Calculated properties

- Si(100)-2×1 saturated with one OH and one H per dimer (OH groups aligned on one side of the row), band of the antisymmetric C-H stretch of CH3 bonded to N (the lower in wavenumber of 2 such; 4 modes per cell) at the reacting site after the step O-H* + Hf(NEtMe)4 → O-Hf(NEtMe)3* + HNEtMe, 1.2 nm² supercell: r²SCAN+rVV10 (remark: the product may have lower forms) harmonic wavenumber (intensity-weighted mean) 2995 cm-1, anharmonic wavenumber (Morse estimate) 2864 cm-1, harmonic wavenumber with D in place of H 2218 cm-1
- (101) surface of α-cristobalite SiO2 with 4.9 Q³ silanols/nm², band of the Mo-O stretch of O bonded to Mo and Si (mixed with the Si-O stretch of O bonded to Mo and Si; one mode per cell) at the reacting site before the step O-MoCl4* + H2O + H2O → O-MoCl3(OH)* + HCl + H2O (earlier: MoCl5 binds at O-H and loses Cl as HCl), 1.6 nm² supercell: r²SCAN+rVV10 (remark: such values missed their lab check in r2SCAN+rVV10) harmonic wavenumber 954 cm-1